First-principles data

Si dangling bond (backed by two Si and one O) with added F near the interface of HfO2/SiO2 on Si(001) (model 2), 0.6 Å into the Si from interface 1, the upper (001) face of Si against SiO2 by HISS (remark: one site in one model; the site was built around H, so may be tight; a lower structure may be missing; not checked against measurements) -> energy gain on capture of a free F atom (positive if bound) without change of the charge state 0 6.35 eV, Eb vs. free F atom (EF = EV of Si, positive if bound) 5.99 eV, fluorine binding energy referenced to the free atom for a Fermi level in the middle of the silicon band gap (positive when bound) 6.35 eV, Eb vs. free F atom (EF = EC of Si, positive if bound) 6.35 eV
defect complex of C_O and F near the interface of amorphous HfO2 on amorphous In2O3, 2.3 Å into the amorphous In2O3 from interface 1 by HISS (remark: one site in one model; includes a wider rearrangement of the stack; a lower state of another sort isn't counted; an unsure charge correction; not checked against measurements) -> energy required to remove the F atom to a free atom, with the Fermi level at the VBM of amorphous In2O3 1.28 eV, binding energy of F relative to a free F atom (positive if bound), Fermi level at midgap of amorphous In2O3 2.76 eV, binding energy Eb referenced to an isolated F atom, positive for a bound state, for the Fermi level at the conduction band minimum of amorphous In2O3 4.24 eV
near-interfacial V_O defect with one F atom added, a-La2O3 on a-SiO2, 1.8 Å into the amorphous La2O3 from interface 1 by r2SCAN (remark: one site in one model; a lower electronic state wasn't relaxed; not checked against measurements) -> energy gain on capture of a free F atom (positive if bound) without change of the charge state 0 7.47 eV, binding energy Eb referenced to an isolated F atom, positive for a bound state, for the Fermi level at the conduction band minimum of amorphous La2O3 7.63 eV
dangling bond on twofold Si-coordinated N with F added near the Si3N4/Si(001) interface, 4.4 Å into the amorphous Si3N4 from interface 1 by HSE06 (remark: one site in one model; the site was built around H, so may be tight; a lower structure may be missing; not checked against measurements) -> energy gain on capture of a free F atom (positive if bound) without change of the charge state 0 2.25 eV, Eb vs. free F atom (EF = EV of Si, positive if bound) 2.15 eV, fluorine binding energy referenced to the free atom for a Fermi level in the middle of the silicon band gap (positive when bound) 1.59 eV, Eb vs. free F atom (EF = EC of Si, positive if bound) 1.03 eV
F-decorated As vacancy near the interface of In0.5Ga0.5As grown pseudomorphically on InP(001), 0.8 Å into the In0.5Ga0.5As from interface 1 by HISS (remark: one site in one model; not checked against measurements) -> energy gain on capture of a free F atom (positive if bound) without change of the charge state +2 5.56 eV, energy gain on capture of a free F atom (positive if bound) without change of the charge state +1 4.50 eV, energy cost of removing the bound F as a free atom with the Fermi energy at the valence band edge Ev of In0.5Ga0.5As 5.29 eV, F binding energy Eb (free-atom reference, positive if bound, EF at In0.5Ga0.5As midgap) 4.88 eV
O vacancy with added F near the Al2SiO5/GaN(0001) interface, 0.8 Å into the amorphous Al2SiO5 from interface 1, the Ga face, (0001), of GaN against Al2SiO5 by HISS (remark: one site in one model; a lower structure may be missing; not checked against measurements) -> energy cost of removing the bound F as a free atom with the Fermi energy at the valence band edge Ev of GaN 3.41 eV, F binding energy Eb (free-atom reference, positive if bound, EF at GaN midgap) 5.43 eV
defect complex of N_O and F near the interface of amorphous Al2O3 on amorphous InGaZnO4, 0.2 Å into the amorphous InGaZnO4 from interface 1 by HISS (remark: one site in one model; includes a wider rearrangement of the stack; its depth differs with its charge; not checked against measurements) -> energy gain on capture of a free F atom (positive if bound) without change of the charge state +4 4.16 eV, energy gain on capture of a free F atom (positive if bound) without change of the charge state +3 4.79 eV, binding energy of F relative to a free F atom (positive if bound), Fermi level at midgap of amorphous InGaZnO4 3.79 eV
ordinary Si-Si bond with an additional fluorine atom close to the interface between SiO2 and fully relaxed Si0.25Ge0.75(001), 0.7 Å into the Si0.25Ge0.75 from interface 2 by r2SCAN (remark: one site in one model; not checked against measurements) -> energy gain on capture of a free F atom (positive if bound) without change of the charge state 0 3.85 eV